Cu (Fm-3m, No. 225), solute element Pb at the (100)-oriented free surface, unreconstructed vicinal (9 -1 1) surface, steps along [011], terrace width 11.4 Å, one Pb atom per 7.6 Å of step length; RPBE on rescaled PBEsol geometries (remark: not checked against measurements); energy gain on moving from the preferred terrace site to the preferred step site (positive if more stable at the step): 0.07 eV; change in step formation energy per unit length when Pb moves from a terrace site to a step site: -9 meV/Å; log₁₀ of the step/terrace Boltzmann population ratio per site at 25 °C (lowest-energy site of each, dilute limit): 1.2; log₁₀ of the step/terrace Boltzmann population ratio per site at 200 °C (lowest-energy site of each, dilute limit): 0.8; log₁₀ of the step/terrace Boltzmann population ratio per site at 400 °C (lowest-energy site of each, dilute limit): 0.5